A (100) film of ZnCaBa (about 14 Å thick (on the ordered crystal's own axes), with Sr for the outermost Ca) was studied in HISS+SOC, where its average DOS within approximately ±0.2 eV of the Fermi level equals 0.814 states/eV per atom. The (100) surface of Sr2Pt2In in C2/c (5.0 Å film) was studied in AM05 (remark: doubtful), where its average DOS within approximately ±0.2 eV of the Fermi level equals 0.571 states/eV per atom. Sn substituting for Al (SnAl) (site 1 of 3) in ordered In0.375Ga0.25Al0.375As in Cm (1 in 9) was studied in DFT-r2SCAN, where its unit-cell parameter a equals 13.81 angstrom, its b-axis length equals 4.144 angstrom, its c lattice constant equals 14.34 angstrom, its average distance from the dopant site to its 4 nearest neighbors equals 2.635 angstrom and its volume change per atom equals 1.702 %. Ba substituting for Rb in RbGaH2 in Pnma (1 in 16) was studied in DFT-HSE06 (remark: doubtful: the k-mesh, or the interpolation on it, may be too coarse), where its computed maximum gap around the Fermi energy equals 1.913 eV. Within DFT-r2SCAN, the (0001) surface of Au2Zn3 in P-3m1 (10.6 Å film) (remark: doubtful) is found to have a vacuum work function of 4.40 eV. A neutral vacant Hg site (VHg) (site 6 of 6) in Hg6CdTe7 in Cm (42-atom cell, from the pure elements) was studied in DFT-r2SCAN, where its formation energy E_f equals 1.59 eV. The (11-20) surface of InAl2PSb2 in P3m1 (4.3 Å film) was studied in DFT (LDA), where its surface energy γ equals 0.51 J/m². Within MACE-MPA-0 (machine-learned potential), the (111) surface of Co3Pd in Pm-3m (8.3 Å film) is found to have a surface energy γ of 1.77 J/m². aluminum niobate (AlNbO4) in P2 was studied in optB86b-vdW (remark: doubtful: it includes the strain energy of another functional's geometry), where its enthalpy of formation equals -2.76 eV atom⁻¹. Within MACE-MPA-0 (machine-learned potential), Ni2AgAl3 in P4/mmm is found to have an elastic modulus C44 of 48.29 GPa, an isotropic Poisson ratio (VRH) of 0.329, a polycrystalline P-wave velocity of 5.492 km/s, an isotropic aggregate V_S of 2.772 km/s and a Debye temperature Θ_D from the average sound velocity of 389.1 K. Within PBEsol+SOC, the (001) surface of MnSbTe in P21/c (5.9 Å film) is found to have an average DOS within approximately ±0.2 eV of the Fermi level of 0.536 states/eV per atom, a maximum spin magnetic moment on a single atom of 2.901 Bohr magnetons and a maximum absolute local orbital moment of 0.050 Bohr magnetons. Within HISS+SOC, a (100) film of Fr4OCl2 (about 14 Å thick (on the ordered crystal's own axes)) is found to have a computed E_gap of 1.79 eV.